S-phase MgCuAl2, neutral aluminum vacancy, vs. pure elements, 32 atoms/cell; r2SCAN meta-GGA; formation enthalpy 1.74 eV
h-TiAl2, neutral aluminum vacancy (site 1 of 3), supercell of 36 atoms, under titanium-rich conditions; DFT (PBEsol); formation enthalpy 1.40 eV
triclinic HfTi6N7 [No. 2], neutral hafnium antisite on the titanium site (site 2 of 3), vs. pure elements, 28 atoms/cell; DFT (PBE) (remark: doubtful); formation enthalpy 0.11 eV
beta-Si3N4 [P63/m], neutral N vacancy (site 1 of 2), 28-atom cell, N-rich; DFT (PBEsol); formation enthalpy 5.84 eV
PbFCl-type BaFBr, neutral fluorine vacancy, vs. pure elements, 24 atoms/cell; DFT (PBEsol); formation enthalpy 6.28 eV
triclinic ordered AlSb0.5P0.1As0.4 [No. 1], neutral phosphorus antisite on the arsenic site (site 4 of 4), vs. pure elements, 40 atoms/cell; DFT (PBEsol); formation enthalpy -0.13 eV
tetragonal Ni3Si [No. 123], neutral silicon vacancy, biaxially strained by +2% in the (001) plane, supercell of 32 atoms, silicon-rich; MACE-MPA-0 (machine-learned potential); formation enthalpy 3.11 eV
PbHfO3 [Pbam], neutral Hf vacancy, 40-atom cell, from the pure elements; r2SCAN meta-GGA (remark: doubtful: it includes the strain energy of another functional's geometry); formation enthalpy 14.51 eV
monoclinic ordered InGa0.5Al0.5O3 [No. 8], neutral aluminum antisite on the indium site (7-fold site), vs. pure elements, 30 atoms/cell; PBE+D4 (remark: doubtful: it includes the strain energy of another functional's geometry); formation enthalpy -3.45 eV
wurtzite CdS, neutral sulfur vacancy, biaxially strained by -1.6% in the (0001) plane, supercell of 36 atoms, cadmium-rich; SevenNet-0 (machine-learned potential); formation enthalpy 1.21 eV
rhombohedral ordered Sn0.5Ge0.25Si0.25 [No. 160], neutral germanium vacancy, vs. pure elements, 28 atoms/cell; SCAN (remark: doubtful: it includes the strain energy of another functional's geometry); formation enthalpy 0.46 eV
TaNbC2 [P-6m2], neutral C vacancy (next to 2 Nb and 3 Ta), 32-atom cell, from the pure elements; MACE-MPA-0 (machine-learned potential); formation enthalpy 1.95 eV
monoclinic ordered In0.8Ga0.2As [No. 8], neutral gallium antisite on the indium site (site 3 of 4), vs. pure elements, 30 atoms/cell; WC (remark: doubtful: it includes the strain energy of another functional's geometry); formation enthalpy -0.05 eV
orthorhombic ordered Sn0.5Ge0.5O2 [No. 30], neutral germanium antisite on the tin site, vs. pure elements, 24 atoms/cell; r2SCAN meta-GGA (remark: doubtful); formation enthalpy 0.37 eV
ferroelectric LiNbO3 [No. 161], neutral lithium antisite on the niobium site, vs. pure elements, 40 atoms/cell; DFT (PBE); formation enthalpy 11.84 eV
monoclinic ordered Cd0.4Zn0.6S [No. 8], neutral zinc vacancy (site 3 of 3), vs. pure elements, 30 atoms/cell; MACE-MPA-0+D3(BJ) (machine-learned potential); formation enthalpy 3.51 eV